Calculated properties

H interstitial in amorphous In-Ga-Sn-Zn-O with atomic ratio In:Ga:Sn:Zn = 2:1:1:2, O-In2Ga1 sites, averaged by r2SCAN (remark: a learned potential made the glass; not checked against measurements) => E − ⟨E⟩ over O sites at q = +1 -0.09 eV